Calculated properties

[B3LYP-D4/C-PCM] cleavage of the Si–O bond in Si(OH)3-OH by aqueous NH3, 3 added explicit waters, c(etchant) = 1 mol/L, along the associative path (remark: this method missed its lab check): Gibbs free energy increase at 25 °C between the two points that define the ωB97M-V barrier = 106.1 kJ/mol
[scalar-relativistic ωB97M-V] Cu–Ba pair (neutral atoms, isolated), lowest-lying state found, central collision (b = 0), energy in the centre-of-mass frame (remark: not checked against measurements): apsis of the collision at 1000 eV = 0.643 Å, apsis of the collision at 3000 eV = 0.4593 Å
[DFT-PBEsol] Lu-doped wurtzite AlN with Lu on 33.3% of cation sites, (0001) growth plane, -2% biaxial strain, disorder represented by a single quasi-random Al32Lu16N48 supercell (remark: not checked against measurements): ε11^S (static, ⊥ c) = 9.67, clamped static relative permittivity along the c axis = 11.78
[B2GP-PLYP-D3(BJ)//ωB97X-D3(BJ)] electron-induced dipolar dissociation of gaseous OsO3F2 into F⁻ and OsO3F⁺ (remark: not checked against measurements): thermodynamic threshold energy at 0 K = 9.08 eV
[TASK] near-interface O vacancy with 2 incorporated H atoms in an amorphous Al2O3/bixbyite In2O3(001) stack, 1.2 Å into the a-Al2O3 from interface 1 (remark: one site in one model; the passivant doesn't stay bonded at the defect; includes a wider rearrangement of the stack; its depth differs with its charge; the same calculation in HSE06 missed its lab check): ε(+4/+2) relative to the valence band maximum of bixbyite In2O3 = 1.85 eV
[RPBE//rev-vdW-DF2] the reaction C2H6* → 2 CH3* on Ni(111): transition-state energy referenced to the vapour-phase reactant = 2.76 eV
[harmonic transition-state theory on optB88-vdW//rev-vdW-DF2] Mo(NH)Cl4_ads + H_ads → Mo(NH)Cl3_ads + HCl_ads on Mo2N(001) (β phase, Mo/N-terminated) (remark: the same calculation in rev-vdW-DF2 missed its lab check on barriers; close to its periodic image, so may depend on the cell's size; only an estimate, as no saddle converged): log10 of the forward rate constant in s⁻¹ at 200 °C, per site at unit coverages = -17.9, log10 of the forward rate constant in s⁻¹ at 300 °C, per site at unit coverages = -12.1, log10 of the forward rate constant in s⁻¹ at 400 °C, per site at unit coverages = -8.0
[ωB97M-V//ωB97X-D3(BJ)] AsCl + Br⁺ + 2e⁻ channel in the electron ionization of gas-phase AsClBr (remark: not checked against measurements): thermodynamic threshold energy at 0 K = 14.25 eV
[PBE0-D3(BJ)] gas-phase reaction Zr(MeCp)(OiPr)3 → Zr(MeCp)(OiPr)2 + OiPr: length of the Zr-O bond to the dissociating ligand before dissociation = 1.936 Å, total Mayer-Wiberg bond order to the leaving ligand = 0.96, relaxed force constant of the bond that breaks = 323 N/m, Bader charge of the leaving ligand in the reactant = -0.66 e, electronic dissociation energy to unrelaxed fragments = 485 kJ/mol
[ωB97M-V//ωB97X-D3(BJ)] gas-phase protolysis MoO2Br2 + (CH3)3CNH2 → MoO2((CH3)3CNH)Br + HBr (remark: this method missed its lab check on transition metals' reaction enthalpies): enthalpy of reaction at 298 K = 16.7 kJ/mol, reaction Gibbs energy ΔrG at 100 °C and 1 bar = 26.5 kJ/mol, reaction Gibbs energy ΔrG at 200 °C and 1 bar = 29.5 kJ/mol, reaction Gibbs energy ΔrG at 300 °C and 1 bar = 32.4 kJ/mol, reaction Gibbs energy ΔrG at 400 °C and 1 bar = 35.3 kJ/mol
[scalar-relativistic CCSD(T)] K–Ca pair (neutral atoms, isolated), lowest-lying state found, central collision (b = 0), energy in the centre-of-mass frame (remark: not checked against measurements): apsis of the collision at 1 eV = 2.863 Å, apsis of the collision at 3 eV = 2.285 Å, apsis of the collision at 10 eV = 1.741 Å, apsis of the collision at 30 eV = 1.366 Å, apsis of the collision at 100 eV = 0.987 Å, apsis of the collision at 300 eV = 0.728 Å
[r2SCAN ΔSCF on r2SCAN+rVV10 geometries] p(2×2)-O/Ir(111) (0.25 ML, fcc hollow), Cl atom (bonded to B) of intact adsorbed BCl3, coverage = 0.98/nm2 (remark: its lab check passed, but had no case like this; partly dissociated, with a bond stretched by over 18%; a bond of the surface opens): Fermi-referenced Cl 2p3/2 XPS binding energy calibrated to a single measured peak = 198.44 eV
[ωB97M-V without VV10//ωB97X-D3(BJ)] gaseous As(O)H, name: hydridooxoarsenic: permanent electric dipole moment = 3.06 D
[PBE0-D3(BJ)//ωB97X-D3(BJ)] the gas-phase ion-pair formation e⁻ + SiCpH → SiH⁺ + Cp⁻ + e⁻ (remark: not checked against measurements): thermodynamic threshold energy at 0 K = 9.47 eV
[RPBE + a wind-force scattering model] Al3V in I4/mmm, jump of one host Al atom into a neighboring Al vacancy, 2.65 Å jump with fractional vector -0.5, 0.5, 0, from the 4d Al site to an equivalent one, D022 structure (remark: the same calculation in r2SCAN missed its lab check; the scattering model may not suit this case; may be far off, as the crystal has few carriers; its sign is often wrong in transition metals): electromigration wind-force coefficient K, Z*_wind × ρ, with j parallel to the jump vector (negative = force in the direction of electron flow) = -122 μΩ·cm
[DFT (r2SCAN)] non-crystalline In–Ga–Zn oxide with [In]:[Ga]:[Zn] = 2:1:2, Ga atom (bonded to 4 O at 1.84 to 1.88 Å), pristine structure from quench run 4 (remark: such values missed their lab check; a learned potential made the glass): ⁷¹Ga C_Q = 24.1 MHz, asymmetry parameter η of the electric field gradient tensor = 0.43